Formula & Method & Remark & log10 of the forward rate constant in s⁻¹ at 200 °C & log10 of the forward rate constant in s⁻¹ at 300 °C & log10 of the forward rate constant in s⁻¹ at 400 °C & log10 of the backward rate constant in site⁻¹ s⁻¹ at 300 °C and unit coverages \\
\hline
reaction Ti(CH3CH(CH3)O)2(NH)* → Ti(CH3CH(CH3)O)(NH)* + CH3CH(CH3)O* on N/Ti-terminated TiN(100) & harmonic transition-state theory on rev-vdW-DF2 & this method missed its lab check on barriers & -5.3 & -2.2 & 0.0 & 7.6 \\
bond scission in adsorbed CHCHCHCHCHCH to give 2 CHCHCH* on Cu(111) & harmonic transition-state theory on rev-vdW-DF2 & this method missed its lab check on barriers & -3.3 & -0.4 & 1.7 & 9.2 \\